First-principles data

Q: What does transition-state theory on optB88-vdW//r2SCAN+rVV10 give for the reaction O-H* + butanal → O-(butanal·H)* on a-SiO$_2$ (4.1 OH/nm²) (lateral cell area 1.45 nm², under 10 Pa of gas) (remark: r2SCAN+rVV10 missed its lab check on sticking probabilities; one patch of a glass that a learned potential made; the slab has a lower form)?
A: The Arrhenius activation energy of the reaction from the adsorbed state (250 °C) is 1.18 eV, the log10 of the rate constant of the reaction from the adsorbed state in s⁻¹ (250 °C) is 1.0, the log10 of the reverse rate constant in s⁻¹ (250 °C) is 7.6 and the log10 of the forward rate per site in s⁻¹, ignoring the reverse reaction (250 °C) is -0.5.